Crystal & Space group & Case & Method & Remark & Surface energy [J/m²] \\
\hline
(0001)-oriented Ti2MoTe2S4 surface & R-3m, rhombohedral & - & r2SCAN+rVV10 & - & 0.2 \\
Ac3Os4Ge13 & I-4m2 & (100) surface & r2SCAN & perhaps lowered by a distortion & 0.9 \\